DFT results

When cubic Zr2C [Fd-3m] is calculated with rev-vdW-DF2, the formation energy per atom is -0.7 eV per atom.
When sodium manganese niobium oxide (NaMn₃Nb₄O₁₂) [Im3̄] is calculated with PBE+U, the formation energy per atom is -2.6 eV per atom.
We ran HSE06 on Hg₂O₄Si [I4₁/a] and found that its formation energy per atom is -1.4 eV per atom.
We ran r2SCAN on orthorhombic ZnSnN2 [Pna21] and found that its formation energy per atom is -0.1 eV per atom.